Q: What does r2SCAN+rVV10 give for 3R-MoSeS (space group R3m) (at 600 K)?
A: The κph is 23 W m⁻¹ K⁻¹, the κ_lat without phonon-isotope scattering is 24 W m⁻¹ K⁻¹, the κ_lat (grain size 100 nm) is 13 W m⁻¹ K⁻¹, the lattice thermal diffusivity (D_lat) is 11 mm²/s, the isochoric heat capacity per unit volume is 2.08 MJ/(m³ K) and the heat-capacity-weighted anharmonic linewidth-to-frequency ratio in percent is 0.55.

Q: What does r2SCAN+rVV10 give for Mg5MnSb4 (space group P3m1, No. 156) (at a temperature of 300 K)?
A: The phonon thermal conductivity along the a axis is 1.4 W m⁻¹ K⁻¹, the lattice thermal conductivity κl in the b direction is 1.4 W m⁻¹ K⁻¹ and the LTC along the c-axis is 1.2 W m⁻¹ K⁻¹.

Q: What does r2SCAN give for RbVO2(IO3)2 (space group P-1, No. 2) (at a temperature of 300 K)?
A: The phonon thermal conductivity along the a axis is 1.2 W m⁻¹ K⁻¹, the lattice thermal conductivity κl in the b direction is 0.90 W m⁻¹ K⁻¹ and the LTC along the c-axis is 0.52 W m⁻¹ K⁻¹.

Q: What does r2SCAN give for SrAl4S7 (space group Pmn21, No. 31) (at a temperature of 600 K)?
A: The phonon thermal conductivity along the a axis is 0.58 W m⁻¹ K⁻¹, the lattice thermal conductivity κl in the b direction is 0.79 W m⁻¹ K⁻¹ and the LTC along the c-axis is 0.81 W m⁻¹ K⁻¹.

Q: What does r2SCAN+rVV10 give for InGa3Sb4 (space group P-43m, No. 215) (at a temperature of 300 K)?
A: The κph is 17 W m⁻¹ K⁻¹, the κ_lat without phonon-isotope scattering is 18 W m⁻¹ K⁻¹, the κ_lat (grain size 100 nm) is 6.7 W m⁻¹ K⁻¹, the lattice thermal diffusivity (D_lat) is 13 mm²/s, the isochoric heat capacity per unit volume is 1.32 MJ/(m³ K) and the heat-capacity-weighted anharmonic linewidth-to-frequency ratio in percent is 0.57.

Task: estimate the r2SCAN result for Ca2MgS3 (space group P-3m1, No. 164) (at a temperature of 600 K).
Answer: κph 4.0 W m⁻¹ K⁻¹, κ_lat without phonon-isotope scattering 4.1 W m⁻¹ K⁻¹, κ_lat (grain size 100 nm) 3.5 W m⁻¹ K⁻¹, lattice thermal diffusivity (D_lat) 2.1 mm²/s, isochoric heat capacity per unit volume 1.91 MJ/(m³ K) and heat-capacity-weighted anharmonic linewidth-to-frequency ratio in percent 3.5

Task: estimate the r2SCAN result for LaBiO4 (space group C2/c) (at 300 K).
Answer: phonon thermal conductivity along the a axis 5.4 W m⁻¹ K⁻¹, lattice thermal conductivity κl in the b direction 3.7 W m⁻¹ K⁻¹ and LTC along the c-axis 4.8 W m⁻¹ K⁻¹

Q: What does r2SCAN+rVV10 give for AgCd2InSe4 (space group I-42m, No. 121) (at a temperature of 300 K)?
A: The κph is 1.4 W m⁻¹ K⁻¹, the κ_lat without phonon-isotope scattering is 1.4 W m⁻¹ K⁻¹, the κ_lat (grain size 100 nm) is 0.98 W m⁻¹ K⁻¹, the lattice thermal diffusivity (D_lat) is 1.0 mm²/s, the isochoric heat capacity per unit volume is 1.43 MJ/(m³ K) and the heat-capacity-weighted anharmonic linewidth-to-frequency ratio in percent is 3.7.

Task: estimate the r2SCAN+U result for BiNi2FeO6 (space group R3, No. 146) (at a temperature of 300 K).
Answer: κph 9.9 W m⁻¹ K⁻¹, κ_lat without phonon-isotope scattering 10 W m⁻¹ K⁻¹, κ_lat (grain size 100 nm) 4.9 W m⁻¹ K⁻¹, lattice thermal diffusivity (D_lat) 3.3 mm²/s, isochoric heat capacity per unit volume 2.98 MJ/(m³ K) and heat-capacity-weighted anharmonic linewidth-to-frequency ratio in percent 1.5

Task: estimate the r2SCAN result for LBO (LBO) (at a temperature of 300 K).
Answer: κph 5.7 W m⁻¹ K⁻¹, κ_lat without phonon-isotope scattering 5.8 W m⁻¹ K⁻¹, κ_lat (grain size 100 nm) 4.1 W m⁻¹ K⁻¹, lattice thermal diffusivity (D_lat) 2.3 mm²/s, isochoric heat capacity per unit volume 2.42 MJ/(m³ K) and heat-capacity-weighted anharmonic linewidth-to-frequency ratio in percent 1.6
Experiment gives it a thermal conductivity of 3.5 W/(m K) (single crystal).

Q: What does r2SCAN give for Lu3(SeO3)4F (space group P63, No. 173) (at a temperature of 600 K)?
A: The κph is 0.81 W m⁻¹ K⁻¹, the κ_lat without phonon-isotope scattering is 0.81 W m⁻¹ K⁻¹, the κ_lat (grain size 100 nm) is 0.78 W m⁻¹ K⁻¹, the lattice thermal diffusivity (D_lat) is 0.32 mm²/s, the isochoric heat capacity per unit volume is 2.55 MJ/(m³ K) and the heat-capacity-weighted anharmonic linewidth-to-frequency ratio in percent is 7.1.

Task: estimate the r2SCAN result for NaLiNb2O4 (space group P-3m1, No. 164) (at a temperature of 600 K).
Answer: phonon thermal conductivity along the a axis 12 W m⁻¹ K⁻¹, lattice thermal conductivity κl in the b direction 12 W m⁻¹ K⁻¹ and LTC along the c-axis 2.4 W m⁻¹ K⁻¹

Q: What does r2SCAN give for SrCaSn2O6 (space group Pmn21) (at 300 K)?
A: The κph is 4.8 W m⁻¹ K⁻¹, the κ_lat without phonon-isotope scattering is 4.8 W m⁻¹ K⁻¹, the κ_lat (grain size 100 nm) is 3.3 W m⁻¹ K⁻¹, the lattice thermal diffusivity (D_lat) is 1.9 mm²/s, the isochoric heat capacity per unit volume is 2.58 MJ/(m³ K) and the heat-capacity-weighted anharmonic linewidth-to-frequency ratio in percent is 2.4.

Q: What does r2SCAN give for potassium tetratitanate (space group C2/m, No. 12) (at a temperature of 600 K)?
A: The phonon thermal conductivity along the a axis is 0.97 W m⁻¹ K⁻¹, the lattice thermal conductivity κl in the b direction is 2.6 W m⁻¹ K⁻¹ and the LTC along the c-axis is 1.7 W m⁻¹ K⁻¹.

Q: What does r2SCAN+U give for MnGaNbO6 (space group P42nm) (at 600 K)?
A: The κph is 4.4 W m⁻¹ K⁻¹, the κ_lat without phonon-isotope scattering is 4.5 W m⁻¹ K⁻¹, the κ_lat (grain size 100 nm) is 3.7 W m⁻¹ K⁻¹, the lattice thermal diffusivity (D_lat) is 1.2 mm²/s, the isochoric heat capacity per unit volume is 3.68 MJ/(m³ K) and the heat-capacity-weighted anharmonic linewidth-to-frequency ratio in percent is 5.2.

Task: estimate the r2SCAN result for La2Ti4O11 (space group C2/c, No. 15) (at a temperature of 600 K).
Answer: phonon thermal conductivity along the a axis 1.5 W m⁻¹ K⁻¹, lattice thermal conductivity κl in the b direction 2.0 W m⁻¹ K⁻¹ and LTC along the c-axis 2.0 W m⁻¹ K⁻¹